{"compound": "an isolated pair of neutral N and Mg atoms", "system": "lowest electronic state found, relative to the separate atoms", "method": "scalar-relativistic MP2", "remark": "not checked against measurements", "interaction energy (0.07 Å apart) [eV]": 10907.6, "interaction energy (0.1 Å apart) [eV]": 6479.4, "interaction energy (0.125 Å apart) [eV]": 4547.4, "interaction energy (0.15 Å apart) [eV]": 3353.9, "interaction energy (0.2 Å apart) [eV]": 2033.8, "interaction energy (0.25 Å apart) [eV]": 1341.6}